Simulation summary

Bi2MgTe4 [R-3m] | derived from AMSET without the carriers' screening of phonons (r2SCAN's bands fitted to HSE06's, with spin-orbit coupling), and from the phonons' Boltzmann equation (r2SCAN+rVV10) | peak figure of merit with holes at 600 K for the lattice scaled from 300 K 0.4